First-principles data

Crystal, Symmetry, Functional, G [GPa], Young's modulus (Y) [GPa]
SmPt2Ge, Pnma, DFT-LDA, 53, 144